| Formula | Symmetry | Case | Functional | Remark | Result |
|---|---|---|---|---|---|
| tetragonal Ag₄Ir₅ | I4/mmm, tetragonal | lattice fixed to that of Ag₄Cu₅ | r²SCAN | - | computed band gap 0.00 eV |
| tetragonal Nb₅W₄Co | P4/mmm, tetragonal | (100)-plane biaxial strain: +1.5% | SevenNet-0 (machine-learned potential) | not the ground state | volume 16.8 Å³/atom |
| trigonal Mn₂Fe₃Al₄ | P-3m1, trigonal | at p = 8 GPa | HSE06 | doubtful | magnetic moment 1.15 μB/atom |
| tetragonal ScInB₂N₄ | P4/mmm, tetragonal | - | WC | - | density of states within about 0.2 eV of the Fermi level 0.215 states/eV per atom |
| cubic TiRhAuSn | F-43m, cubic | - | PET-MAD-S 1.6 (machine-learned potential) | - | lowest optical phonon at the zone centre (negative if imaginary) 40.03 cm⁻¹ |
| orthorhombic manganese selenate (MnSeO₄) | Cmcm, orthorhombic | (001) in-plane biaxial strain of -2.25%, no out-of-plane cell relaxation | r²SCAN | - | mean distance to the nearest neighbour 1.723 Å; shortest distance from O to its first shell of neighbours 1.635 Å; longest distance from O to its first shell of neighbours 1.673 Å |
| rhombohedral CdSbP | R3m, rhombohedral | - | PBEsol | - | bulk modulus 55 GPa |
| monoclinic Cu₂NiSnO₄ | P2/m, monoclinic | FM configuration | r²SCAN | - | largest spin moment on one atom 1.634 μB |
| rhombohedral Ga₃Al₄P₆As | R3m, rhombohedral | - | PET-MAD-S 1.6 (machine-learned potential) | - | volume 20.7 Å³/atom |
| trigonal Nb₄CoPtAl₆ | P-3m1, trigonal | (0001)-plane biaxial strain: -2.4% | r²SCAN | - | lattice constant a 5.032 Å; lattice constant c 8.011 Å; density 7.444 g/cm³; mean distance to the nearest neighbour 2.584 Å; shortest distance from Al to its first shell of neighbours 2.424 Å; longest distance from Al to its first shell of neighbours 3.002 Å |
| Nb6FePd | Pm-3 | - | LDA | - | density of states within about 0.2 eV of the Fermi level 0.846 states/eV per atom |
| In4GaB2P7 | Imm2 | +3% biaxial strain in the (010) plane, other dimensions held | HSE06 | - | onset of strong absorption (10 per μm) 2.556 eV; reflectance at 589 nm 32.35 %; refractive index at 589 nm 3.628; extinction coefficient at 589 nm 0.178; refractive index at 193 nm 1.759; extinction coefficient at 193 nm 2.780 |